Computed values

Calculations on the etch step SOCl2(g) → Cl (on 1 Zn) + SOCl (on 1 S) (SOCl2 breaking its S-Cl bond) on zb-ZnS(110), bare (periodic surface cell, 1.22 nm² in area) with r²SCAN+rVV10 (remark: the saddle may be that of another motion) yield a r(Cl-S) at the TS, bond broken of 2.93 angstrom and a lower bound on the imaginary frequency of the transition state of 53 cm^-1.